Calculated properties

Crystal  Space group  Case  Functional  Remark  Result
ZnF₂ (110)  -  ligand transfer F* + SOCl2 → Cl* + SOFCl, which hands Cl to a top Zn atom (originally bonded to 5 F), 1.65 nm² slab cell  transition-state theory on ωB97M-V//r2SCAN+rVV10  r2SCAN+rVV10 missed its lab check on barriers; a lower path may exist  log10 of the rate of crossing the barrier in s⁻¹ (from the gas at 1 Torr, per free site, 150 °C) 1.5; log10 of the rate of crossing the barrier in s⁻¹ (from the gas at 1 Torr, per free site, 250 °C) 1.4; log10 of the rate of crossing the barrier in s⁻¹ (from the gas at 1 Torr, per free site, 350 °C) 1.3; log10 of the rate constant of crossing the barrier in s⁻¹ (from the adsorbed state, 150 °C) 3.0; log10 of the rate constant of crossing the barrier in s⁻¹ (from the adsorbed state, 250 °C) 5.0; log10 of the rate constant of crossing the barrier in s⁻¹ (from the adsorbed state, 350 °C) 6.3
B_C–H complex near the interface between SiO₂ and the polar faces of 4H-SiC  -  1.3 Å inside 4H-SiC from interface 1, SiO₂/4H-SiC on the (0001) Si face  HISS  one site in one model; shallow levels aren't counted; its depth differs with its charge  stable charge with the Fermi level at the VBM of 4H-SiC 1 e; stable charge with the Fermi level at the CBM of 4H-SiC 0.00 e
zinc-blende GaAs  F-43m  Au on Ga's site, neutral, 2 unpaired electrons  HSE06 (partly with r2SCAN force constants) + T-matrix  not checked against measurements; leaves out scattering by the defect's spin or reorientation; rough, as its electronic state depends on the k-points  lowest resonant phonon-scattering frequency (sharp or broad, from the scattering phase shifts) 1.2 THz
monoclinic zirconium(IV) oxide  P2₁/c  (Ta_Zr–Hᵢ) defect complex, charge +1, spin 1/2, about C1 symmetry, nucleus: O with 1 Ta at 2.15 Å and 3 Zr at 2.18 to 2.28 Å, 2.15 Å from the atom with the most spin  PBEsol on HSE06 geometries  this charge is never the stable one  isotropic ¹⁷O hyperfine coupling a -0.61 MHz; axial ¹⁷O hyperfine coupling b (A∥ = a + 2b) -3.03 MHz; quadrupole coupling eQVzz/h of ¹⁷O 1.10 MHz; net spin on the atom (in its Voronoi cell) 0.028 electrons
an O dangling bond (backed by one Si) with added H near the interface of amorphous SiO2 on monolayer MoS2  -  3.4 Å into the amorphous SiO2 from interface 2  HSE06+D3(BJ)  one site in one model; a lower structure may be missing; this method missed its lab check  passivation reaction energy (negative if exothermic) exchanging atoms with H2 molecules (Fermi level at mid-gap of monolayer MoS2) -3.06 eV
clean W(110) single-crystal surface  -  ordered monolayer of the carboxylic acid C12H24O3 (R-COOH → RCOO* + ½ H2, R = 11-hydroxyundecyl), packing density 4.72 molecules/nm², 1 per supercell  BEEF-vdW on rev-vdW-DF2 geometries  this kind of calculation missed its lab check; such changes were mostly too negative; a carboxylate has bent over, and binds through its carbon too  change in work function on coating -0.49 eV
amorphous 3:1:1 indium-gallium-zinc oxide  -  In atom (bonded to 4 O and 1 H; to 5 O without the defect; 2.09 Å from the defect) at an O vacancy holding one H (charge +1; as H on metal; the missing O was bonded to 3 In and 1 Zn; nearest metals In at 2.1 Å, In at 2.2 Å, Zn at 2.2 Å, In at 2.4 Å and Ga at 2.9 Å)  DFT-r2SCAN  such values missed their lab check, which had only other elements; a learned potential made the glass  quadrupole coupling C_Q of ¹¹⁵In -133 MHz; field-gradient asymmetry η 0.61
gas-phase reaction Cu(iPr-amd) → Cu + iPr-amd  -  iPr-amd: N,N'-diisopropylacetamidinato  a collision-limit estimate on PBE0-D3(BJ)  not checked against measurements  log10 of an upper bound on the high-pressure rate constant in s⁻¹ (400 °C) -2.1
amorphous ternary oxide containing indium and gallium in a mole ratio of 1 to 2  -  O atom (of a hydroxyl; neighbours Ga at 1.92 Å (which has 5 O), In at 2.10 Å (5 O); H at 0.971 Å; 0.97 Å from the defect) at interstitial H (charge +1; as a hydroxyl; nearest metals Ga at 2.4 Å, In at 2.6 Å, Ga at 3.1 Å, Ga at 3.2 Å and In at 3.2 Å)  LAK ΔSCF on r2SCAN geometries  a learned potential made the glass; includes a lasting rearrangement of the glass; without the cell's charged background, about 0.2 eV higher per unit of positive charge  core-level O 1s binding-energy shift (relative to its element's mean in the defect-free film) 1.67 eV
individual Al adatom on Au(111) at +1.5% (tensile) in-plane biaxial strain  -  -  transition-state theory on PBEsol with r2SCAN+rVV10's prefactor  not checked against measurements; the adatom is metastable, as it's lower once it enters or rearranges the surface  rate per path of hopping in the easiest direction (25 °C) 2.1e+11 s⁻¹
aluminium nitride  -  (Ga_Al–Ti_Al) defect complex, charge 0, spin 1/2, about C1 symmetry, nucleus: Al with 4 N at 1.86 to 1.90 Å, 3.17 Å from the atom with the most spin  r2SCAN on HSE06 geometries  the isotropic part lacks core polarization  isotropic ²⁷Al hyperfine coupling a 17.2 MHz; axial ²⁷Al hyperfine coupling b (A∥ = a + 2b) 1.22 MHz
HCOO adsorbate on Ru(101̄5) precovered with ethylcyclopentadienyl at an areal density of 1.8 nm⁻²  -  slab cell with a surface area of 1.69 nm²  RPBE//rev-vdW-DF2  the same calculation in rev-vdW-DF2 missed its lab check on clean surfaces; the clean surface's cell may differ in width  change in adsorption energy from the clean surface (positive if weaker) 0.34 eV
amorphous 4:1:1 indium-gallium-zinc oxide  -  O atom (bonded to 1 In, 1 Ga and 1 Zn; 2.86 Å from the defect) at interstitial H (charge -1; as H on metal; nearest metals Ga at 1.6 Å, Zn at 1.8 Å, In at 2.5 Å, Zn at 2.7 Å and Ga at 3.1 Å)  LAK on r2SCAN geometries  such values missed their lab check; a learned potential made the glass; usually not the lowest form at this charge; includes a lasting rearrangement of the glass  quadrupole coupling C_Q of ¹⁷O 3.71 MHz
rutile tin(IV) oxide  P4₂/mnm  (N_O–N_O) defect complex, charge -1, Cs but nearly C2h symmetry, atom: the defect's N with the longer distance to its nearest Sn, with 3 Sn as neighbours  DFT-r2SCAN  -  on-site force constant (stiffest axis, with all other atoms held) 28.5 eV/Å²; on-site force constant (middle axis, with all other atoms held) 17.8 eV/Å²; on-site force constant (softest axis, with all other atoms held) 4.53 eV/Å²
uncovered (110) face of molybdenum  -  surface Mo atom (bonded to 10 Mo, and to 3 C and Co of the adsorbate; 0.5 Å above the adsorbate-free surface's top heavy atom) beside intact adsorbed dicobalt hexacarbonyl tert-butylacetylene, surface coverage 0.65 nm⁻²  PBEsol ΔSCF on r2SCAN+rVV10 geometries  its lab check passed, but had no case like this; partly dissociated, with a bond stretched by over 18%  core-level Mo 3d5/2 binding energy (from the Fermi level, calibrated to one measured line) 227.92 eV; core-level Mo 3d5/2 binding-energy shift (relative to the substrate's own line) 0.02 eV
Hf_Zn-doped Zn₂SnO₄ (P₄₁₂₂) at 12.5% site fraction, 3.1×10²¹ Hf/cm³  -  periodic neutral impurity centers of point group 1, first coordination shell of 6 O, pristine r2SCAN lattice vectors, non-SOC calculation  TASK on r2SCAN geometries  not checked against measurements; another form is close in energy, and other methods may prefer it; the conduction band edge is ill-defined  shift on doping of the lowest level into which the conduction band edge splits -1.124 eV; spectral weight of the lowest level into which the conduction band edge splits 57 %; shift on doping of the second-lowest level into which the conduction band edge splits 0.965 eV; spectral weight of the second-lowest level into which the conduction band edge splits 36 %
hafnium(IV) oxide  Pca2₁  (Al_Hf–V_O) defect complex, charge 0, spin 1/2, on the O site with 4 Hf at a mean 2.18 Å, about C1 symmetry, nucleus: Hf with 6 O at 2.03 to 2.21 Å, with the most spin  DD-PBE0 on HSE06 geometries  hardly checked against measurements for such a metal; the electron may be partly the host's own; the orbital term is left out, and may be large; the isotropic part lacks core polarization  isotropic ¹⁷⁷Hf hyperfine coupling a 148 MHz; axial ¹⁷⁷Hf hyperfine coupling b (A∥ = a + 2b) 11.4 MHz
bare Ti(0001)  -  surface Ti atom (bonded to H and 9 Ti, and to C of the adsorbate; 0.1 Å above the adsorbate-free surface's top heavy atom) beside reacted SiMe3(NMe2) (split into C5H14NSi (on Ti) and H (on Ti)), coverage 0.84 per nm²  r2SCAN+rVV10  other products may be lower  bond length Ti-H 1.96 Å; shortest bond length Ti-Ti 2.78 Å; longest bond length Ti-Ti 2.98 Å; bond length Ti-C (to the adsorbate) 2.44 Å
uncovered (111) face of rhodium  -  C atom (bonded to O and Co, and to Rh of the surface; one of 4 alike) of intact adsorbed dicobalt hexacarbonyl tert-butylacetylene, surface coverage 1.01 nm⁻²  r2SCAN ΔSCF on r2SCAN+rVV10 geometries  not checked against measurements; partly dissociated, with a bond stretched by over 18%; at best metastable, as a reacted form is lower  core-level C 1s binding-energy shift (relative to C bonded to O and Co in gaseous CCTBA, a mean over 6 such atoms, after adding the adsorbate-free surface's work function) -2.66 eV; initial-state part of the C 1s shift (relative to C bonded to O and Co in gaseous CCTBA, a mean over 6 such atoms, after adding the adsorbate-free surface's work function) -0.02 eV; final-state (screening) part of the C 1s shift (relative to C bonded to O and Co in gaseous CCTBA, a mean over 6 such atoms, after adding the adsorbate-free surface's work function) -2.64 eV
clean Cu(110) single-crystal surface  -  ordered monolayer of the amine C10H6F17N (R-NH2 → RNH2*, R = 1H,1H,2H,2H-perfluorodecyl), packing density 3.72 molecules/nm², 2 per supercell  BEEF-vdW on rev-vdW-DF2 geometries  not checked against measurements  work function of the uncoated surface 4.66 eV
amorphous ternary oxide containing indium and zinc in a mole ratio of 1 to 1  -  O atom (bonded to 2 In and 2 Zn; 3.17 Å from the defect) at interstitial H (charge +1; as a hydroxyl; nearest metals In at 2.6 Å, In at 2.6 Å, In at 2.8 Å, Zn at 2.9 Å and Zn at 3.1 Å)  HSE06 on r2SCAN geometries  such values missed their lab check; a learned potential made the glass  quadrupole coupling C_Q of ¹⁷O -2.94 MHz
amorphous InGaZnO₄ with 6.9 OH/nm²  -  loss peak (mostly the O-H stretch of OH bonded to Ga and In; the higher in wavenumber of 2 such) in the infrared difference spectrum (after less before, reacting groups only, field normal to the surface, 20 cm-1 line width) of the step O-H* + AlMe3 → O-AlMe2* + CH4, 1.2 nm² per periodic cell  r2SCAN+rVV10  not checked against measurements; one small patch, and a learned potential made the glass; the product may have lower forms  infrared intensity lost (per cell, as that of one line of the same height) 5.2 km/mol
4H-carborundum  P6₃mc  (O_C–S_C) defect complex, 4H polytype, charge +1, spin 1/2, on the hexagonal site of C and the hexagonal site of C, about C1 symmetry, nucleus: C with 4 Si at 1.88 to 1.89 Å, 4.73 Å from the atom with the most spin  PBEsol on HSE06 geometries  probably depends on the cell's size; sensitive to the k-mesh  net spin on the atom (in its Voronoi cell) 0.011 electrons
reaction Al(hfac)(CH3)2* → Al(CH3)2* + hfac* on Al/Cu-terminated θ-CuAl2(101)  -  hfac: hexafluoroacetylacetonate  optB88-vdW//rev-vdW-DF2  the same calculation in rev-vdW-DF2 missed its lab check; no saddle, and the path may rise further  energy of the proposed path's top above the adsorbed reactant 0.85 eV; energy of the proposed path's top relative to the gas-phase reactant -1.13 eV